[MACE-MPA-0 (machine-learned potential)] Mg3SeTe2 (space group I-4m2): bulk modulus = 40 GPa
[PET-OMat-S (machine-learned potential)] NbFeBi (space group F-43m), at the lattice parameters of NbFeSb: bulk modulus = 200 GPa
[GGA-PBEsol] RbCuF3 (space group Pm-3m): bulk modulus = 83 GPa
[PET-OMat-S (machine-learned potential)] RuCoNiSi6 (space group I4mm): bulk modulus = 150 GPa